Cr at the Σ7 (321)/[-111] symmetric tilt GB in bcc Mo, Mo substitutional site, 2.0 Å off the boundary plane, 1 solute/0.93 nm² by r2SCAN meta-GGA (remark: this method missed its lab check) => segregation energy from a substitutional site in bulk Mo (negative if bound) -0.11 eV